Computed values

Formula & Case & Functional & Remark & Result \\
\hline
amorphous Ga-Zn-O with Ga:Zn = 5:1 & O atom (of a hydroxyl; neighbours Ga at 1.91 Å (which has 5 O), Ga at 1.91 Å (6 O); H at 0.971 Å; 0.97 Å from the defect) at interstitial H (charge +1; as a hydroxyl; nearest metals Ga at 2.3 Å, Ga at 2.4 Å, Ga at 2.7 Å, Ga at 2.9 Å and Ga at 3.1 Å), smeared by 1 eV, energy axis anchored to the peak position measured for ZnO & LAK with a full core hole on r2SCAN geometries & not checked against measurements; a learned potential made the glass & peak cross-section of the O K-edge absorption (1st of 2 peaks) 1.76 Mb; peak cross-section of the O K-edge absorption (2nd of 2 peaks) 0.99 Mb \\
amorphous Ga-Zn oxide (Ga:Zn = 1:1) & O atom (neighbours Ga at 1.86 Å (which has 4 O), Ga at 1.90 Å (4 O), Ga at 1.90 Å (4 O)), defect-free, quenched sample 3, 1 eV broadening, energy scale calibrated to ZnO's measured peak & LAK with a full core hole on r2SCAN geometries & not checked against measurements; a learned potential made the glass & peak cross-section of the O K-edge absorption (1st of 2 peaks) 1.15 Mb; peak cross-section of the O K-edge absorption (2nd of 2 peaks) 1.22 Mb \\
amorphous InGaZnO4 of low density (5.24 g/cm³) & O atom (neighbours Zn at 1.91 Å (which has 3 O), Ga at 1.91 Å (3 O), Zn at 1.92 Å (4 O), Zn at 2.11 Å (4 O); 2.74 Å from the defect) at an O vacancy (charge 0; the missing O was bonded to 1 In, 1 Ga and 1 Zn; nearest metals In at 1.4 Å, Ga at 1.4 Å, Zn at 2.6 Å, Zn at 3.4 Å and Zn at 3.5 Å), 1 eV broadening, energy scale calibrated to ZnO's measured peak & r2SCAN with half a core hole & not checked against measurements; a learned potential made the glass & peak cross-section of the O K-edge absorption (1st of 4 peaks) 1.03 Mb; peak cross-section of the O K-edge absorption (2nd of 4 peaks) 1.17 Mb; peak cross-section of the O K-edge absorption (3rd of 4 peaks) 0.68 Mb; peak cross-section of the O K-edge absorption (4th of 4 peaks) 0.53 Mb \\
amorphous In-Ga-O with In:Ga = 2:1 & O atom (neighbours Ga at 1.94 Å (which has 4 O), In at 2.17 Å (5 O), In at 2.18 Å (6 O), In at 2.24 Å (6 O)), quenched sample #5, defects: none, rearranged to lower energy, broadening: 1 eV, energy calibration: measured ZnO peak & r2SCAN with a full core hole & not checked against measurements; a learned potential made the glass & peak cross-section of the O K-edge absorption (1st of 2 peaks) 1.62 Mb; peak cross-section of the O K-edge absorption (2nd of 2 peaks) 0.71 Mb \\
amorphous Ga-Zn oxide (Ga:Zn = 2:1) & O atom (neighbours Ga at 1.81 Å (which has 4 O), Ga at 1.86 Å (4 O), Zn at 1.91 Å (4 O)), defect-free, quenched sample 7, 1 eV broadening, energy scale calibrated to ZnO's measured peak & r2SCAN with half a core hole & not checked against measurements; a learned potential made the glass & peak cross-section of the O K-edge absorption (1st of 2 peaks) 1.74 Mb; peak cross-section of the O K-edge absorption (2nd of 2 peaks) 0.42 Mb \\
amorphous In-Zn-O with In:Zn = 5:1 & O atom (neighbours Zn at 2.11 Å (which has 5 O), In at 2.14 Å (6 O), In at 2.16 Å (5 O), In at 2.23 Å (6 O)), defect-free quenched configuration #6, spectral broadening 1 eV, measured ZnO peak used as the energy calibration standard & r2SCAN with a full core hole & not checked against measurements; a learned potential made the glass & peak cross-section of the O K-edge absorption (1st of 3 peaks) 1.18 Mb; peak cross-section of the O K-edge absorption (2nd of 3 peaks) 0.72 Mb; peak cross-section of the O K-edge absorption (3rd of 3 peaks) 0.43 Mb \\
amorphous In-Ga-Zn oxide (In:Ga:Zn = 1:3:2) & O atom (neighbours Ga at 1.83 Å (which has 4 O), Zn at 1.97 Å (4 O), In at 2.08 Å (4 O)), defect-free, quenched sample 7, 1 eV broadening, energy scale calibrated to ZnO's measured peak & r2SCAN with a full core hole & not checked against measurements; a learned potential made the glass & peak cross-section of the O K-edge absorption (1st of 3 peaks) 0.84 Mb; peak cross-section of the O K-edge absorption (2nd of 3 peaks) 1.21 Mb; peak cross-section of the O K-edge absorption (3rd of 3 peaks) 0.39 Mb \\
amorphous phase of In-Ga-Zn-O with 1:4:1 cation stoichiometry & O atom (neighbours Ga at 1.82 Å (which has 4 O), Ga at 1.88 Å (5 O), Zn at 2.06 Å (5 O)), defect-free quenched configuration #8, spectral broadening 1 eV, measured ZnO peak used as the energy calibration standard & LAK with a full core hole on r2SCAN geometries & not checked against measurements; a learned potential made the glass & peak cross-section of the O K-edge absorption (1st of 2 peaks) 1.16 Mb; peak cross-section of the O K-edge absorption (2nd of 2 peaks) 0.95 Mb \\
amorphous Ga-Zn-O with Ga:Zn = 1:2 & O atom (neighbours Zn at 1.89 Å (which has 2 O), Zn at 1.92 Å (4 O), Zn at 1.95 Å (4 O); 2.8 Å from the defect) at an O vacancy (charge 0; the missing O was bonded to 4 Zn; nearest metals Zn at 1.4 Å, Zn at 1.4 Å, Zn at 1.7 Å, Zn at 3.1 Å and Zn at 3.4 Å), smeared by 1 eV, energy axis anchored to the peak position measured for ZnO & r2SCAN with half a core hole & not checked against measurements; a learned potential made the glass & peak cross-section of the O K-edge absorption (1st of 3 peaks) 0.84 Mb; peak cross-section of the O K-edge absorption (2nd of 3 peaks) 1.18 Mb; peak cross-section of the O K-edge absorption (3rd of 3 peaks) 0.65 Mb \\
amorphous In-Zn-O with In:Zn = 1:2 & O atom (neighbours Zn at 1.96 Å (which has 4 O), In at 2.15 Å (5 O), In at 2.15 Å (4 O), Zn at 2.21 Å (5 O); 2.2 Å from the defect) at an O vacancy (charge +2; the missing O was bonded to 1 In and 3 Zn; nearest metals Zn at 2.0 Å, Zn at 2.1 Å, Zn at 2.5 Å, In at 2.8 Å and In at 2.9 Å), smeared by 1 eV, energy axis anchored to the peak position measured for ZnO & r2SCAN with half a core hole & not checked against measurements; a learned potential made the glass; includes a lasting rearrangement of the glass & peak cross-section of the O K-edge absorption (1st of 3 peaks) 0.83 Mb; peak cross-section of the O K-edge absorption (2nd of 3 peaks) 1.12 Mb; peak cross-section of the O K-edge absorption (3rd of 3 peaks) 0.49 Mb \\
amorphous phase of In-Ga-Zn-O with 2:1:3 cation stoichiometry & O atom (neighbours Zn at 1.98 Å (which has 4 O), Ga at 2.00 Å (5 O), Zn at 2.05 Å (4 O), In at 2.28 Å (6 O)), defect-free quenched configuration #6, spectral broadening 1 eV, measured ZnO peak used as the energy calibration standard & r2SCAN with a full core hole & not checked against measurements; a learned potential made the glass & peak cross-section of the O K-edge absorption (1st of 3 peaks) 1.18 Mb; peak cross-section of the O K-edge absorption (2nd of 3 peaks) 1.24 Mb; peak cross-section of the O K-edge absorption (3rd of 3 peaks) 0.50 Mb \\
amorphous In-Ga-Zn oxide (In:Ga:Zn = 2:3:1) & O atom (neighbours Ga at 1.97 Å (which has 5 O), Ga at 2.02 Å (5 O), In at 2.29 Å (6 O), In at 2.31 Å (6 O)), defect-free, quenched sample 2, rearranged to a lower form, 1 eV broadening, energy scale calibrated to ZnO's measured peak & r2SCAN with a full core hole & not checked against measurements; a learned potential made the glass & peak cross-section of the O K-edge absorption (1st of 3 peaks) 1.61 Mb; peak cross-section of the O K-edge absorption (2nd of 3 peaks) 0.76 Mb; peak cross-section of the O K-edge absorption (3rd of 3 peaks) 0.55 Mb \\
amorphous In-Ga-Zn oxide (In:Ga:Zn = 3:2:1) & O atom (neighbours Ga at 1.83 Å (which has 4 O), In at 2.10 Å (6 O), In at 2.20 Å (6 O)), defect-free, quenched sample 2, 1 eV broadening, energy scale calibrated to ZnO's measured peak & r2SCAN with half a core hole & not checked against measurements; a learned potential made the glass & peak cross-section of the O K-edge absorption (1st of 3 peaks) 0.98 Mb; peak cross-section of the O K-edge absorption (2nd of 3 peaks) 1.38 Mb; peak cross-section of the O K-edge absorption (3rd of 3 peaks) 0.76 Mb \\
amorphous In-Ga-O with In:Ga = 1:2 & O atom (neighbours Ga at 1.86 Å (which has 5 O), In at 2.09 Å (5 O), In at 2.10 Å (5 O)), defect-free quenched configuration #3, spectral broadening 1 eV, measured ZnO peak used as the energy calibration standard & LAK with a full core hole on r2SCAN geometries & not checked against measurements; a learned potential made the glass & peak cross-section of the O K-edge absorption (1st of 5 peaks) 0.77 Mb; peak cross-section of the O K-edge absorption (2nd of 5 peaks) 1.00 Mb; peak cross-section of the O K-edge absorption (3rd of 5 peaks) 0.68 Mb; peak cross-section of the O K-edge absorption (4th of 5 peaks) 0.47 Mb; peak cross-section of the O K-edge absorption (5th of 5 peaks) 0.38 Mb \\
amorphous In-Zn-O with In:Zn = 1:3 & O atom (neighbours Zn at 1.99 Å (which has 4 O), Zn at 2.00 Å (4 O), Zn at 2.06 Å (4 O), In at 2.20 Å (4 O); 2.74 Å from the defect) at an O vacancy (charge +2; the missing O was bonded to 1 In and 3 Zn; nearest metals Zn at 2.3 Å, Zn at 2.3 Å, Zn at 2.5 Å, In at 2.5 Å and Zn at 3.1 Å), smeared by 1 eV, energy axis anchored to the peak position measured for ZnO & LAK with a full core hole on r2SCAN geometries & not checked against measurements; a learned potential made the glass; includes a lasting rearrangement of the glass & peak cross-section of the O K-edge absorption (1st of 3 peaks) 1.05 Mb; peak cross-section of the O K-edge absorption (2nd of 3 peaks) 0.72 Mb; peak cross-section of the O K-edge absorption (3rd of 3 peaks) 0.59 Mb \\
amorphous In-Ga oxide (In:Ga = 1:1) & O atom (neighbours Ga at 1.88 Å (which has 4 O), In at 2.08 Å (5 O), In at 2.18 Å (5 O)), defect-free, quenched sample 6, 1 eV broadening, energy scale calibrated to ZnO's measured peak & r2SCAN with a full core hole & not checked against measurements; a learned potential made the glass & peak cross-section of the O K-edge absorption (1st of 2 peaks) 1.45 Mb; peak cross-section of the O K-edge absorption (2nd of 2 peaks) 0.81 Mb \\